Simulation summary

Ta3PdPt2 (#123) was studied in GGA-PBEsol, where its single-crystal elastic constant C33 equals 428.3 GPa, its single-crystal elastic constant C44 equals 154.3 GPa, its Poisson's ratio νH in the Hill approximation equals 0.305, its polycrystalline P-wave velocity equals 4.754 km/s, its transverse wave speed cT in a polycrystalline solid equals 2.519 km/s and its ΘD (elastic) equals 333.8 K.